DFT results

ωB97M-V/SMD//B3LYP-D4 predicts that the second transition state in the aqueous cleavage of the Si-Si bond of Si(OH)3-SiH3 (a cluster model of silicon) by HF2⁻ (2 further explicit waters, etchant at 1 mol/L, associative path; at this point: Si-Si breaks and H transfer) has a Si-Si Wiberg bond order (bond to the leaving group) of 0.11, an intrinsic atomic orbital partial charge on the central silicon atom of 1.97 e and an IAO partial charge of the leaving silicon atom of -0.32 e.
ωB97M-V/SMD//B3LYP-D4 predicts that the second transition state in the aqueous oxidation of the Si-Si bond of SiH(OH)-Si on an edge of a ten-atom cage cut from silicon and capped with H, as on a (100) face (a cluster model of silicon) by peracetic acid (3 further explicit waters, etchant at 1 mol/L, multistep oxidation; at this point: 2 Si-O bonds form, Si-Si breaks and O-O breaks) has a Si-Si Wiberg bond order (bond to the leaving group) of 0.71, an intrinsic atomic orbital partial charge on the central silicon atom of 0.81 e, an IAO partial charge of the leaving silicon atom of 0.07 e and a Wiberg bond index of the forming Si–O bond of 0.06.
ωB97M-V/SMD//B3LYP-D4 gives aqueous Si(OH)-Si at a corner of a ten-atom cage cut from silicon and capped with H, as on a (111) face (bond at the dash intact, prior to any attack) a Si-Si Wiberg bond order (bond to the leaving group) of 0.97, an intrinsic atomic orbital partial charge on the central silicon atom of 0.55 e, an IAO partial charge of the leaving silicon atom of 0.21 e, an E(HOMO) of -9.051 eV and a LUMO eigenvalue (state may have diffuse character) of 0.163 eV.
ωB97M-V/SMD//B3LYP-D4 gives the first transition state in the aqueous cleavage of the Si-Si bond of SiH3-SiH3 (a cluster model of silicon) by OH⁻ with N(CH3)4⁺ (3 further explicit waters, etchant at 1 mol/L, its parts already together, associative path; at this point: Si-O forms) a Si-Si Wiberg bond order (bond to the leaving group) of 1, an intrinsic atomic orbital partial charge on the central silicon atom of 0.44 e, an IAO partial charge of the leaving silicon atom of 0.37 e and a Wiberg bond index of the forming Si–O bond of 0.16.
ωB97M-V/SMD//B3LYP-D4 gives the first transition state in the aqueous oxidation of the Si-Si bond of SiH(OH)-Si on an edge of a ten-atom cage cut from silicon and capped with H, as on a (100) face (a cluster model of silicon) by HO2⁻ (3 further explicit waters, etchant at 1 mol/L, multistep oxidation; at this point: Si-O forms) a Si-Si Wiberg bond order (bond to the leaving group) of 0.93, an intrinsic atomic orbital partial charge on the central silicon atom of 0.80 e, an IAO partial charge of the leaving silicon atom of -0.01 e and a Wiberg bond index of the forming Si–O bond of 0.16.
ωB97M-V/SMD//B3LYP-D4 gives the first transition state in the aqueous cleavage of the Si-Si bond of SiH(OH)2-SiH3 (a cluster model of silicon) by HF2⁻ (3 further explicit waters, etchant at 1 mol/L, associative path; at this point: Si-F forms) a Si-Si Wiberg bond order (bond to the leaving group) of 0.93, an intrinsic atomic orbital partial charge on the central silicon atom of 1.23 e, an IAO partial charge of the leaving silicon atom of 0.33 e and a Wiberg bond index of the forming Si–F bond of 0.10.
ωB97M-V/SMD//B3LYP-D4 predicts that the first intermediate in the aqueous cleavage of the Si-Si bond of Si(SiH3)(OH)2-SiH3 (a cluster model of silicon) by water (helped by ethylenediamine) (3 further explicit waters, etchant at 1 mol/L, associative path; at this point: adduct) has a Si-Si Wiberg bond order (bond to the leaving group) of 0.72, an intrinsic atomic orbital partial charge on the central silicon atom of 1.24 e and an IAO partial charge of the leaving silicon atom of 0.10 e.
ωB97M-V/SMD//B3LYP-D4 gives the first intermediate in the aqueous oxidation of the Si-Si bond of SiH2(OH)-Si(GeH3)3 (a cluster model of SiGe) by H2O2 (3 further explicit waters, etchant at 1 mol/L, multistep oxidation; at this point: adduct) a Si-Si Wiberg bond order (bond to the leaving group) of 0.85, an intrinsic atomic orbital partial charge on the central silicon atom of 0.97 e and an IAO partial charge of the leaving silicon atom of -0.10 e.
ωB97M-V/SMD//B3LYP-D4 gives the intermediate in the aqueous oxidation of the Si-Si bond of Si(SiH3)F2-SiH3 (a cluster model of silicon) by peracetic acid with HF (3 further explicit waters, etchant at 1 mol/L, its parts already together, multistep oxidation; at this point: adduct) a Si-Si Wiberg bond order (bond to the leaving group) of 0.90, an intrinsic atomic orbital partial charge on the central silicon atom of 1.15 e, an IAO partial charge of the leaving silicon atom of 0.32 e and a Wiberg bond index of the newly formed Si–O bond of 0.46.
ωB97M-V/SMD//B3LYP-D4 gives SiH2(OH)–SiH2OH in aqueous solution (bond at the dash intact, prior to any attack) a Si-Si Wiberg bond order (bond to the leaving group) of 0.94, an intrinsic atomic orbital partial charge on the central silicon atom of 0.86 e, an IAO partial charge of the leaving silicon atom of 0.82 e, an E(HOMO) of -9.761 eV and a LUMO eigenvalue (state may have diffuse character) of 0.737 eV.
ωB97M-V/SMD//B3LYP-D4 gives the first transition state in the aqueous cleavage of the Si-Si bond of SiH2(SiH3)-SiH3 (a cluster model of silicon) by F⁻ (1 further explicit water, etchant at 1 mol/L, associative path; at this point: Si-F forms) a Si-Si Wiberg bond order (bond to the leaving group) of 0.92, an intrinsic atomic orbital partial charge on the central silicon atom of 0.37 e, an IAO partial charge of the leaving silicon atom of 0.27 e and a Wiberg bond index of the forming Si–F bond of 0.15.
ωB97M-V/SMD//B3LYP-D4 gives the first transition state in the aqueous cleavage of the Si-Si bond of SiH(OSiH3)(SiH3)-SiH3 (a cluster model of silicon's native oxide) by HF (3 further explicit waters, etchant at 1 mol/L, associative path; at this point: Si-F forms and 2 H transfers) a Si-Si Wiberg bond order (bond to the leaving group) of 0.96, an intrinsic atomic orbital partial charge on the central silicon atom of 0.69 e, an IAO partial charge of the leaving silicon atom of 0.37 e and a Wiberg bond index of the forming Si–F bond of 0.27.
ωB97M-V/SMD//B3LYP-D4 gives the first intermediate in the aqueous cleavage of the Si-Si bond of Si(SiH3)2(OH)-SiH3 (a cluster model of silicon) by water (helped by ethylenediamine) (3 further explicit waters, etchant at 1 mol/L, associative path; at this point: adduct) a Si-Si Wiberg bond order (bond to the leaving group) of 0.91, an intrinsic atomic orbital partial charge on the central silicon atom of 0.77 e and an IAO partial charge of the leaving silicon atom of 0.28 e.
ωB97M-V/SMD//B3LYP-D4 predicts that the first transition state in the aqueous cleavage of the Si-Si bond of Si(OH)3-SiH2BH3⁻ (a cluster model of boron-doped silicon) by HF (3 further explicit waters, etchant at 1 mol/L, associative path; at this point: Si-F forms) has a Si-Si Wiberg bond order (bond to the leaving group) of 0.91, an intrinsic atomic orbital partial charge on the central silicon atom of 1.50 e, an IAO partial charge of the leaving silicon atom of 0.27 e and a Wiberg bond index of the forming Si–F bond of 0.16.
ωB97M-V/SMD//B3LYP-D4 gives the first transition state in the aqueous cleavage of the Si-Si bond of Si(OH)3-SiH3 (a cluster model of silicon) by HF2⁻ (no further explicit waters, etchant at 1 mol/L, associative path; at this point: Si-F forms) a Si-Si Wiberg bond order (bond to the leaving group) of 0.89, an intrinsic atomic orbital partial charge on the central silicon atom of 1.54 e, an IAO partial charge of the leaving silicon atom of 0.30 e and a Wiberg bond index of the forming Si–F bond of 0.23.
ωB97M-V/SMD//B3LYP-D4 gives the intermediate in the aqueous oxidation of the Si-Si bond of SiH2(OH)-Si(GeH3)3 (a cluster model of SiGe) by peracetic acid (3 further explicit waters, etchant at 1 mol/L, multistep oxidation; at this point: adduct) a Si-Si Wiberg bond order (bond to the leaving group) of 0.89, an intrinsic atomic orbital partial charge on the central silicon atom of 0.92 e and an IAO partial charge of the leaving silicon atom of -0.11 e.